DFT results

## Hf2SnSiO8 in P-1
GGA-PBE results
remark: doubtful: it includes the strain energy of another functional's geometry
HfSiO4–HfSnO4 mixing energy (P21/c endmembers as reference): 26.26 meV per atom